Computed values

We ran revTPSS on hexagonal PbHgMn4 (space group P-6m2, No. 187) (+2.4% biaxial strain in (10-10), no Poisson relaxation) and found that its DOS within ~0.2 eV of E_F is 0.845 states/eV per atom, its DOS spin polarization near E_F is 9.99 % and its highest spin moment of any atom is 3.713 Bohr magnetons. When trigonal ordered MnS0.5Se0.5 (space group P3m1, No. 156) is calculated with PW91 (remark: not the ground state; doubtful), the DOS within ~0.2 eV of E_F is 0.235 states/eV per atom and the DOS spin polarization near E_F is -32.03 %. When monoclinic PtTiZr2Si4 (space group Pm, No. 6) is calculated with PBEsol, the DOS within ~0.2 eV of E_F is 0.428 states/eV per atom. When MnP-type PtGe is calculated with optB88-vdW, the DOS within ~0.2 eV of E_F is 0.256 states/eV per atom.